Simulation summary

* dissociation of adsorbed Rh(C<sub>2</sub>H<sub>5</sub>)F<sub>3</sub> into adsorbed Rh(C<sub>2</sub>H<sub>5</sub>)F<sub>2</sub> and F on the Al/Rh-terminated RhAl(110) surface: rev-vdW-DF2 Rh-F distance in the transition state (breaking bond) 4.00 Å, magnitude of the transition state's imaginary frequency (rigid slab) 56 cm-1, net Bader charge on the adsorbate in the transition state -2.18 e, zero-point correction to the forward barrier -0.03 eV
* RhF<sub>2</sub>* + H* → RhF* + HF* on Rh(111): rev-vdW-DF2 (remark: the saddle is only one stage's, and another may be higher; DFT didn't follow the whole path) Rh-F distance in the transition state (breaking bond) 2.06 Å, F-H distance in the transition state (forming bond) 1.26 Å, magnitude of the transition state's imaginary frequency (rigid slab) 882 cm-1, net Bader charge on the adsorbate in the transition state -0.38 e, zero-point correction to the forward barrier -0.09 eV